We ran LDA on neutral copper on the zirconium site in tetragonal CaZrCu2 (No. 123) (32-atom simulation cell) and found that its density of states within about 0.4 eV of the Fermi level is 0.783 states/eV per atom.
We ran SevenNet-l3i5+D3(BJ) (machine-learned potential) on Cl substituting for O (site 1 of 2) in Na3Ca2TaO6 (Fddd) (1 in 12) and found that its substitution energy is 3.32 eV.
We ran r2SCAN+rVV10 on Ti substituting for W in WMo5Al2 (P-4m2) (1 in 4) and found that its density of states within about 0.4 eV of the Fermi level is 0.399 states/eV per atom.
We ran r2SCAN on the (110) tetragonal Mg2Au3Bi surface (No. 123) (slab thickness = 4.7 Å) and found that its mean distance to the nearest neighbour is 2.809 Å, its distance between the film's outermost nuclei is 2.503 Å and its shortest distance between two atoms is 2.731 Å.
We ran optPBE-vdW on NbIrCo2 (P4/mmm) and found that its density of states within about 0.4 eV of the Fermi level is 0.870 states/eV per atom.
When Si4SeS3 (P1) is calculated with rev-vdW-DF2, the formation energy is -0.43 eV/atom.
We ran HSE12s on the (110) orthorhombic SrCaHgAs2 surface (No. 36) (slab thickness = 12.7 Å) and found that its calculated smallest direct gap is 1.054 eV.
We ran PBEsol on arsenic at the nitrogen position in rhombohedral Ga3AlN3P (No. 160) (doped with 8.33% arsenic) and found that its calculated gap between filled and empty levels is 0.000 eV.
When the (010) surface of Ge6TeSe5 (Cm) (11.9 Å film) is calculated with PBEsol, the electron affinity is 4.15 eV.
We ran r2SCAN+D3(BJ) on a neutral missing tantalum atom (8-fold site) in hexagonal Ta5BGe3 (No. 193) (36-atom simulation cell) and found that its density of states within about 0.4 eV of the Fermi level is 0.375 states/eV per atom.
When hafnium at the indium position (site 2 of 2) in monoclinic In2Ga5P7 (No. 8) (1/4 substitution) is calculated with LDA (remark: doubtful), the net spin moment of the cell is 0.157 μB and the largest spin moment on one atom is 0.051 μB.
When a neutral native nitrogen interstitial in hexagonal Zr4AsN2S (No. 187) (32-atom host supercell, chemical potentials taken from the elemental phases) is calculated with PBEsol, the formation energy is 2.14 eV.
We ran PET-OMat-S (machine-learned potential) on orthorhombic CrRuPt4 (No. 38) and found that its shear modulus (Hill average) is 71.78 GPa, its Young's modulus (Hill average) is 194.3 GPa, its highest zone-centre vibration of the computed cell is 189.2 cm⁻¹, its energy of mixing from CrRu5 and CrPt5 in the P-62m structure is -6.441 meV/atom, its Poisson's ratio (Hill average) is 0.354 and its longitudinal speed of sound in a polycrystal is 4.267 km/s.
We ran PBEsol+DMFT on a (100) surface slab of ZrVSb (roughly 8 angstroms thick, using the ordered phase's crystallographic axes, outermost antimony atoms replaced by phosphorus) and found that its largest lasting moment of a d shell in the paramagnet is 2.148 μB and its largest instantaneous moment of a d shell is 2.788 μB.
We ran optB88-vdW on a neutral missing barium atom in tetragonal Ba2Mg3AlGe4 (No. 115) (30-atom host supercell, chemical potentials taken from the elemental phases) (remark: doubtful: it includes the strain energy of another functional's geometry) and found that its formation energy is 2.67 eV.
When a neutral Cd interstitial in Cd3ZnS3Se (Amm2) (32-atom cell) is calculated with HSE06, the largest shift of a host atom is 1.607 Å.
When phosphorus at the oxygen position (site 4 of 4) in monoclinic TiVO4 (No. 11) (1/16 substitution) is calculated with r2SCAN, the net spin moment of the cell is 3 μB and the largest spin moment on one atom is 0.811 μB.
When tin at the aluminum position in monoclinic Hf3Rh2CuGaAl2 (No. 8) (1/6 substitution) is calculated with PBEsol, the substitution energy is 0.37 eV.
We ran PET-MAD-S 1.6 (machine-learned potential) on Ti2Au2Al3Ga (Fmmm) and found that its transverse speed of sound in a polycrystal is 2.559 km/s and its elastic Debye temperature is 340.0 K.
When rhombohedral Sb12P2Se14Te7 (No. 146) (well-separated dopants) is calculated with TM (remark: doubtful: it includes the strain energy of another functional's geometry), the interaction energy of the pair (negative for attraction) is 0.130 eV.
When orthorhombic HfZrO4 (HZO) (No. 31) is calculated with r2SCANh, the calculated band gap is 4.49 eV.
When tin at the antimony position (site 1 of 2) in orthorhombic Sc4Sb3Se (No. 65) (1/12 substitution) is calculated with LDA, the density of states within about 0.4 eV of the Fermi level is 0.332 states/eV per atom.
We ran MACE-MPA-0+D3(BJ) (machine-learned potential) on a neutral He interstitial in Ga2Te2BrI (Cm) (36-atom cell, from the pure elements) and found that its formation energy is 0.18 eV.
We ran HSE06 on the (10-10) hexagonal Y3NiCu2Al3 surface (No. 189) (slab thickness = 6.0 Å) (remark: doubtful: it includes the strain energy of another functional's geometry) and found that its surface energy is 1.42 J/m2.